crystal & symmetry & system & functional & result \\
\hline
Co₄NiCu₂ & R3̄m & (112̄0) surface, 3.7 Å thick film & DFT (PBEsol) & DOS near E_F (about ±0.2 eV) 1.089 states/eV per atom; spin polarization near the Fermi level -64.31 %; largest local spin magnetic moment μ_spin 1.900 Bohr magnetons \\
Ag₄CuIn & Amm2 & (010) surface, 7.4 Å thick film & DFT (PBEsol) & DOS near E_F (about ±0.2 eV) 0.343 states/eV per atom \\
BaPd₂Sb₂ & P4/nmm & - & r2SCAN+SOC & DOS near E_F (about ±0.2 eV) 0.511 states/eV per atom \\
Mn₄Al₃ & I4/mmm & (101) surface, 8.4 Å thick film & DFT (PBEsol) & DOS near E_F (about ±0.2 eV) 0.693 states/eV per atom; spin polarization near the Fermi level 8.12 %; largest local spin magnetic moment μ_spin 3.068 Bohr magnetons \\